First-principles data

Within HSE, a Pt substitutional in diamond cubic silicon (charge -1, spin 1/2, about C1 symmetry, nucleus: Si with 1 Pt at 2.34 Å and 3 Si at 2.34 to 2.38 Å, 2.34 Å from the atom with the most spin) (remark: not the lowest state that a search found; the ground state is unsure) is found to have a Voronoi spin population of the atom of 0.177 electrons, a s contribution to the site's PAW-sphere spin magnetisation of 0.015 electrons, an integrated p spin density inside the atomic PAW sphere of 0.059 electrons and a d-orbital spin population in the atom's PAW sphere of 0.001 electrons.

Within DFT-LDA, monoclinic HfO2 (P21/c) (-3% biaxial strain relative to the polar phase's (111) plane, lowest-energy orientation for this phase) (remark: not checked against measurements; the monoclinic phase is strongly distorted) is found to have a one third of the trace of the static dielectric tensor at fixed strain of 19.2, a clamped static ε_⊥, with the long axis at approx. 55° and the twofold axis at approx. 55° to the film normal and the normal within its acute angle of 18.7, an average high-frequency dielectric constant ε_∞ of 4.98, a lowest principal low-frequency permittivity at constant strain, electronic plus ionic of 15.1, a middle principal static relative permittivity at fixed strain of 18.5 and an ε_max^S (static, largest principal value) of 23.9.

An O atom (neighbours Zn at 1.87 Å (which has 4 O), Zn at 1.99 Å (4 O), Zn at 2.06 Å (5 O), In at 2.24 Å (5 O)) in low-density amorphous structure of InGaZnO4 at 4.75 grams per cubic centimetre (undefected host, quenched structure no. 3, broadening width 1 eV, energies corrected to reproduce the experimental peak in ZnO) was studied in r2SCAN with half a core hole (remark: such values missed their lab check; a learned potential made the glass), where its rising-edge energy at 0.25 Mb in the O K-edge absorption spectrum equals 531.58 eV, its O K-edge XAS intensity-weighted average energy (IWAE, 528–548 eV) equals 539.02 eV, its O K-edge XAS peak position (1st of 3 peaks) equals 534.0 eV, its O K-edge photoabsorption peak location (no. 2 of 3) equals 537.9 eV and its O K-edge absorption peak energy (3rd of 3 peaks) equals 542.5 eV.

Within ωB97M(2) with measured sublimation enthalpies, the reaction IrCp(CO)2(g) + 25/2 O3(g) → Ir(s) + 5 CO2(g) + 2 CO(g) + 25/2 O2(g) + 5/2 H2O(g) (remark: the same calculation in ωB97M-V missed its lab check) is found to have a ΔH_rxn(298 K) of -49.19 eV.

A H interstitial defect next to the O vacancy in α-aluminum oxide (charge -3, atom: Al with 1 H at 1.66 Å, 3 O at 2.00 to 2.59 Å and 4 Al at 2.50 to 2.59 Å, 1.1 Å from the defect) was studied in PBEsol ΔSCF on r2SCAN geometries (remark: such values missed their lab check, which had only other elements), where its Al 2p core-level shift relative to the perfect crystal equals -3.77 eV.

the surface reaction COH_ads → CO_ads + H_ads on CoSi(100), Co/Si termination was studied in harmonic transition-state theory on optB88-vdW//rev-vdW-DF2 (remark: the same calculation in rev-vdW-DF2 missed its lab check on barriers; the saddle has no imaginary mode on a rigid slab; the saddle is mainly another motion than the bond's breaking), where its base-10 logarithm of the forward reaction rate constant in s⁻¹ at 200 °C equals 11.0, its base-10 logarithm of the forward reaction rate constant in s⁻¹ at 300 °C equals 11.3, its base-10 logarithm of the forward reaction rate constant in s⁻¹ at 400 °C equals 11.5 and its log10 of the reverse rate constant in s⁻¹ at 300 °C, per site at unit coverages equals -5.5.

the gas-phase dissociative ionization e⁻ + OF → O + F⁺ + 2 e⁻ was studied in r2SCAN-D4//ωB97X-D3(BJ) (remark: not checked against measurements), where its thermodynamic threshold (T = 0 K) equals 19.97 eV.

Within BEEF-vdW + harmonic transition-state theory on rescaled rev-vdW-DF2 geometries and vibrations, O diffusing outward at the Rh(111) surface (least tightly bound of 6 adsorbed O per cell (10.6 per nm²), returning to its most stable surface site from its most stable site up to 2.15 Å below, with the others kept on the surface) (remark: not checked against measurements; the saddle leads to a state with a displaced host atom) is found to have a log10 k (k in s⁻¹) at 200 °C of 9.8, a log10 k (k in s⁻¹) at 300 °C of 10.5 and a log10 k (k in s⁻¹) at 400 °C of 10.9.

The recoil ejection of O from the surface of clean W(110) surface after addition of 7.1 O/nm² (outermost O atom with 3 O-W bonds to the surface, recoil along the outward surface normal, 0.85 nm² cell, 0 K) was studied in r²SCAN, where its mean length of its O-W bonds to the surface (before the kick) equals 2.06 Å, its net Bader charge of the kicked oxygen atom prior to recoil equals -1.04 e and its mean partial charge from Bader analysis on the tungsten attached to it before momentum transfer equals 0.49 e.

Within PBEsol ΔSCF on r2SCAN+rVV10 geometries, a Si atom (in C3H9Si; bonded to 3 C, and to Pt of the surface) of reacted SiMe3Cl (split into C3H9Si (on Pt) and Cl (on Pt)) on clean Pt(111) surface (adsorbed at an areal density of 0.94/nm²) (remark: its lab check passed, but had no case like this; other products may be lower) is found to have a Si 2p3/2 binding energy (referenced to the Fermi level, calibrated to one measured line) of 99.09 eV.

An O interstitial next to a H interstitial defect in A-type lanthana (charge 0, spin 1/2, about Cs symmetry, nucleus: La with 7 O at 2.29 to 2.96 Å and 1 H at 2.81 Å, 4.1 Å from the atom with the most spin) was studied in PBEsol on HSE06 geometries (remark: this charge is never the stable one), where its Voronoi spin population of the atom equals 0.023 electrons.

The reaction Ta-O + H2 → Ta-H + H-O of one molecule with one Ta-O bond in vitreous Ta2O5 (pre-reaction complex at a representative 1.95 Å Ta–O bond, attacked Ta coordinated by 6 O, leaving O by 2 Ta at 145° to that bond) was studied in r2SCAN+rVV10 (remark: a learned potential made the glass), where its Ta–O distance (attacked atom to leaving atom) equals 1.94 Å, its distance from the molecule-derived attacking H to the attacked Ta site equals 3.26 Å, its H···H distance (attacking atom of the molecule to transferred atom) equals 0.75 Å and its d(O_leaving–H_transferred) equals 3.53 Å.